Calculated properties

gas-phase dissociation Zr(NEt2) → Zr + NEt2 by r²SCAN-D4//ωB97X-D3(BJ) (remark: not checked against measurements; a ground state's spin is unsure; an atom's spin-orbit lowering may be too small) => D_0 3.36 eV
pair of neutral Ti and Te atoms in vacuum, lowest electronic state found, unrestricted calculation by scalar-relativistic LDA (remark: unlike r2SCAN's) => N_α − N_β at R = 1.1 Å 0.00, N_α − N_β at R = 1.3 Å 2, N_α − N_β at R = 1.4 Å 2
a-InGaZnO (In:Ga:Zn = 1:1:2), O atom (bonded to 2 In and 1 Zn; to 2 In, 1 Ga and 1 Zn without the defect; 3.82 Å from the defect) at interstitial H (charge -1; as H on metal; nearest metals Zn at 1.5 Å, In at 2.0 Å, In at 3.3 Å, Zn at 3.6 Å and In at 3.7 Å) by r²SCAN (remark: not checked against measurements; a learned potential made the glass; usually not the lowest form at this charge; includes a lasting rearrangement of the glass; without the cell's charged background, about 0.2 eV higher per unit of positive charge; with the core hole its sign may differ) => initial-state oxygen 1s core-electron binding energy minus its mean value in the film without defects -0.38 eV, O 1s binding energy shift in the initial-state approximation, relative to the same atom without the defect -0.35 eV
GeAsSe (Pnna), interstitial N by DD-RSH-CAM (remark: this charge state isn't settled) => minimum N–As interatomic distance in charge state +3 1.78 Å, minimum N–As interatomic distance in charge state +2 1.83 Å
orthorhombic PtLuSi (No. 62), DFT-r2SCAN optimised structure, b_0 < a_0 < c_0 by PBEsol + Boltzmann transport with a constant mean free path (remark: not checked against measurements) => transverse ordinary magnetoresistance Δρ/ρ_0 (three-axis mean, B × mean free path = 100 T·nm) 2.4 %, transverse ordinary magnetoresistance Δρ/ρ_0 (three-axis mean, B × mean free path = 1000 T·nm) 52 %, three-axis-averaged longitudinal orbital magnetoresistance at Bλ = 100 T·nm 1.5 %, three-axis-averaged longitudinal orbital magnetoresistance at Bλ = 1000 T·nm 27 %
β-Ga2O3 (C2/m), Bi on Ga's site, in its lowest form at each charge by HSE (remark: the supercell may bias an open shell's anisotropy; not checked against measurements) => Fermi level above E_V at which the stable charge state changes between +2 and +1, for a hydrostatic volume change of -1.5% 2.067 eV, Fermi level above E_V at which the stable charge state changes between +2 and +1, for a hydrostatic volume change of +1.5% 1.965 eV, (+2/+1) charge transition level above the VBM at -2% biaxial strain in the (001) plane 2.150 eV, (+2/+1) charge transition level above the VBM at +2% biaxial strain in the (001) plane 1.787 eV, ε(+2/+1) − E_VBM under [100] uniaxial stress at -1% strain 2.040 eV, ε(+2/+1) − E_VBM under [100] uniaxial stress at +1% strain 1.989 eV
N on O's site in amorphous Ga-Zn oxide (Ga:Zn = 1:5), at an O site originally bonded to Ga at 1.84 Å, Zn at 1.96 Å, Zn at 2.06 Å, Zn at 2.15 Å by DD-PBE0 (remark: a learned potential made the glass; not checked against measurements, and a related check on crystals missed; one site in one model) => reaction energy for filling the oxygen vacancy with ½N2 (charge state 0 → -1, Fermi level at the CBM, negative if favorable) -0.76 eV, reaction energy for filling the oxygen vacancy with ½N2 (charge state +2 → -1, Fermi level at the CBM, negative if favorable) -3.36 eV
face-centered cubic platinum, substitutional chromium atom (Cr(Pt)) by GGA-PBEsol (remark: this method missed its lab check) => V_rel -2.7 Å³, dE_f/dε for biaxial strain in the (111) plane, tension positive 37 meV/%, dE_f/dε (uniaxial stress ∥ [100], tensile ε > 0) 8 meV/%
Al(C2H5)2I* → Al(C2H5)2* + I* on the Al-terminated Al3Ta(110) surface by harmonic transition-state theory on rev-vdW-DF2 (remark: this method missed its lab check on barriers) => base-10 logarithm of the forward reaction rate constant in s⁻¹ at 200 °C 9.3, base-10 logarithm of the forward reaction rate constant in s⁻¹ at 300 °C 9.8, base-10 logarithm of the forward reaction rate constant in s⁻¹ at 400 °C 10.1, base-10 logarithm of the per-site reverse rate constant in s⁻¹ at 300 °C and unit coverages 11.4, log10 of the reaction probability per gas-surface collision at 300 °C 0.0
CdTe (F-43m), F on Te's site at the coherent twin boundary on (111), a rotation twin, charge +1 by PBEsol on r²SCAN geometries (remark: not checked against measurements) => dopant segregation energy at the site closest to the fault plane, taken from the side of the polar fault with the lower dopant energy, negative values meaning segregation is favored -0.019 eV
SiCl2 adsorbed on Rh(111) precovered with 15.9 Si per nm², 1.01 nm² cell by r²SCAN+rVV10//rev-vdW-DF2 (remark: the same calculation in rev-vdW-DF2 missed its lab check on clean surfaces; the slab's lower magnetic state isn't used) => surface binding energy of the adsorbate, E_b (negative if bound) -2.24 eV, weakening of adsorption relative to the clean surface (positive if weaker) 1.77 eV
SiCl2I2 adsorbed on Si-terminated MnP-type RhSi(011) (axes b < a < c) by rev-vdW-DF2 (remark: this method missed its lab check on binding energies) => adsorption Gibbs free energy ΔG_ads(T, p) at T = 200 °C and p = 10 Pa, harmonic approximation 0.42 eV, adsorption Gibbs free energy ΔG_ads(T, p) at T = 300 °C and p = 10 Pa, harmonic approximation 0.68 eV, adsorption Gibbs free energy ΔG_ads(T, p) at T = 400 °C and p = 10 Pa, harmonic approximation 0.93 eV